Simulation summary

[HSE06@PBE] wurtzite ZnTe (P63mc), (10-10) surface, 3.8 Å film: E_vac − E_VBM = 5.95 eV; vs experiment: ZnTe (cubic): ionisation energy = 5.76 eV (298 K, photoelectric threshold)
[PBEsol] (010)-oriented Al2CoPt surface (Pmc2_1), 15.5 Å thick: work function Φ = 4.88 eV